With GFN1-xTB (tight binding), we obtain for Al6P3As2Sb [P-4m2] (remark: without LO-TO splitting) a highest zone-center phonon frequency of 426 cm-1.
Calculations on Ti4Cu [I4/m] with r²SCAN (remark: without LO-TO splitting) yield a highest zone-center phonon frequency of 247 cm-1.
Calculations on CsRbCdMg2O4 [Cm] with PBEsol (remark: without LO-TO splitting) yield a highest zone-center phonon frequency of 550 cm-1.
Calculations on HfWSe2Te2 [P-6m2] with r²SCAN+rVV10 (remark: without LO-TO splitting) yield a highest zone-center phonon frequency of 278 cm-1.
Calculations on AlRhMg [P-62m, #189] with PET-MAD-S 1.6 (machine-learned potential) (remark: without LO-TO splitting) yield a highest zone-center phonon frequency of 394 cm-1.
With r²SCAN, we obtain for Ga4GeO4 [I-4, #82] (remark: without LO-TO splitting) a highest zone-center phonon frequency of 553 cm-1.
Calculations on VPt [P4/mmm] (+2% uniaxial strain along [001], other dimensions held) with optB88-vdW (remark: without LO-TO splitting) yield a highest zone-center phonon frequency of 205 cm-1.
Calculations on Cu3ZnGa2 [P4/mmm] (on the lattice of Ir3ZnGa2) with HSE06 (remark: without LO-TO splitting) yield a highest zone-center phonon frequency of 173 cm-1.
With PBEsol, we obtain for InAsS [P2_1/m, #11] (+1.6% uniaxial strain along [100]) (remark: without LO-TO splitting) a highest zone-center phonon frequency of 283 cm-1.
Calculations on PbSiGe2 [C2/m] (+3% uniaxial strain along [010]) with r²SCAN (remark: without LO-TO splitting) yield a highest zone-center phonon frequency of 370 cm-1.
Calculations on ScCsS2 [P6_3/mmc, #194] with r²SCAN+D3(BJ)-ATM (remark: without LO-TO splitting) yield a highest zone-center phonon frequency of 368 cm-1.
With PET-OMat-S (machine-learned potential), we obtain for ZrCu2P2 [P-3m1, #164] (+4.5% uniaxial strain along [0001]) (remark: without LO-TO splitting) a highest zone-center phonon frequency of 316 cm-1.